Simulation summary

Within DFT (r2SCAN), the Y-doped (101̄2)[12̄10] symmetric tilt GB in hcp Ru (Ru substitutional site, 2.9 Å off the boundary plane, 1 solute/0.69 nm²) (remark: this method missed its lab check) is found to have a solute segregation energy, referenced to a substitutional site in bulk Ru (negative values favour segregation) of -0.27 eV.

Within RPBE, platinum at the coincidence-lattice interface between Ru(0001) and the O-terminated (0001) face of α-quartz SiO₂ (1 solute per 0.82 nm², 13:4 surface unit cell match, twist angle 13.9°, SiO₂ strain -0.9% and -0.9%) (remark: not checked against measurements; an idealized interface, with no sites tried inside the SiO2) is found to have an impurity segregation energy from substitutional solution in bulk ruthenium, energetically most favourable site (negative if bound) of -0.22 eV.

Cl-segregated Ru(0001)/wz-AlN(0001̄) coincidence interface, N-terminated (1 solute per 0.76 nm², 4:3 surface unit cell match, twist angle 30°, AlN strain 0.5% and 0.5%) was studied in DFT (r2SCAN) (remark: not checked against measurements; an idealized interface, with no sites tried inside the AlN), where its impurity segregation energy from substitutional solution in bulk ruthenium, energetically most favourable site (negative if bound) equals -2.21 eV.

phosphorus segregated at the Ru(0001)∥N-terminated WC-type TaN(0001) coincidence interface (1 solute per 1.01 nm², 16:13 surface unit cell match, twist angle 13.9°, TaN strain 2.2% and 2.2%) was studied in DFT (r2SCAN) (remark: not checked against measurements; an idealized interface, with no sites tried inside the TaN), where its impurity segregation energy from substitutional solution in bulk ruthenium, energetically most favourable site (negative if bound) equals -0.94 eV.